Calculated properties

adsorbed AlH2F on Al-terminated NiAl(100)
functional: detailed balance with unit sticking on optB88-vdW//rev-vdW-DF2
remark: the same calculation in rev-vdW-DF2 missed its lab check on binding energies
log10 k_des(200 °C) in s⁻¹: -9.7
log10 k_des(300 °C) in s⁻¹: -5.1
log10 k_des(400 °C) in s⁻¹: -1.9

Al(iPr-amd)I2 adsorbed on Al/Cu-terminated η2-CuAl(001) (axes b < c < a), iPr-amd: N,N'-diisopropylacetamidinate
functional: detailed balance with unit sticking on rev-vdW-DF2
remark: this method missed its lab check on binding energies; some starts fell apart, so it may be short-lived
log10 k_des(200 °C) in s⁻¹: -0.5
log10 k_des(300 °C) in s⁻¹: 3.0
log10 k_des(400 °C) in s⁻¹: 5.4

Al(N(CH3)2)2Cp adsorbed on Al-terminated D023-ZrAl3(110)
functional: detailed balance with unit sticking on rev-vdW-DF2
remark: this method missed its lab check on binding energies
log10 k_des(200 °C) in s⁻¹: -10.9
log10 k_des(300 °C) in s⁻¹: -5.3
log10 k_des(400 °C) in s⁻¹: -1.5